Computed values

Formula  Case  Functional  Remark  Shortest bond from adsorbate F to surface Zn [Å]  Shortest hydrogen bond (F-H···F, from the adsorbate's H to the acceptor) [Å]  Largest change in F-H bond length on adsorption [Å]
HF adsorbate on a fluorinated wz-ZnO(0001) slab with 5.6 bridging F per nm²  coverage 0.92 per nm², intact  r²SCAN+rVV10  the slab has an unscreened polarization field; a bond of the surface opens  2.03  1.24  0.143